Calculations on Sr$_2$TaMoO$_6$ (I4/m) with r2SCAN+U yield a formation energy of -3.10 eV per atom.

Calculations on LiScCl2 (P63/mmc) with r2SCAN yield a B$_0$ of 51 GPa.

With r2SCAN, we obtain for BeThO$_3$ (R3m) a mean atomic volume of 11.4 A^3/atom.

Calculations on Ba$_3$H$_5$Cl (R3m) with r2SCAN+rVV10 yield a mean atomic volume of 20.6 A^3/atom.

Calculations on LiMn$_3$CrTe$_5$ (C2/m) with r2SCAN yield a mean atomic volume of 24.1 A^3/atom.

Calculations on Ni$_2$Hf$_3$Ta$_2$O$_{13}$ (C2/m) with PBE yield a ρ of 7.63 g/cm^3, an E$_{hull}$ (compound itself excluded from the hull) of 134 meV/atom and a cohesive energy per atom of 6.87 eV per atom.

Calculations on SiAsH (R$\bar{3}$) with HSE06 yield a calculated smallest direct gap of 3.09 eV.

With r2SCAN, we obtain for YPt$_2$Si (Cmcm) a B$_0$ of 166 GPa.

Calculations on GdBi$_2$O$_4$Cl (P4/mmm) with r2SCAN yield a shear modulus μ of 38.3 GPa and a modulus of elasticity in tension of 98 GPa.

Calculations on Sr2CrN3 (P-1) with r2SCAN yield a ρ of 4.79 g/cm^3, an E$_{hull}$ (compound itself excluded from the hull) of -35 meV/atom and a cohesive energy per atom of 4.67 eV per atom.

With PBE, we obtain for Nb$_2$PSe$_2$ (R$\bar{3}$m) a ρ of 5.53 g/cm^3, an E$_{hull}$ (compound itself excluded from the hull) of 92 meV/atom, a cohesive energy per atom of 5.38 eV per atom and a Fermi-level density of states of 0.58 per eV per atom.

Calculations on cubic perovskite CsHgF$_3$ with G0W0 with spin-orbit coupling yield a calculated band gap of 3.30 eV.